DFT results

ordered ZnS0.25Te0.75 in I-42m, tetragonal / r2SCAN meta-GGA / lattice constant a 5.937 Å / lattice constant c 11.82 Å
La4AsTe3 in R-3m, rhombohedral / r2SCAN meta-GGA / volume 33.1 Å³/atom